Calculated properties

ScAl₃C₃ (P6₃/mmc), biaxial ε_∥ = +2.25%, (0001) plane / DFT-r2SCAN (remark: without LO-TO splitting) / ω_max(Γ) 862 cm-1
Ni₂InSb (Immm), under 2 GPa / DFT-PBE / density of states within about 0.2 eV of the Fermi energy 0.550 states/eV per atom / Fermi velocity averaged over the Fermi surface 4.710 10⁵ m/s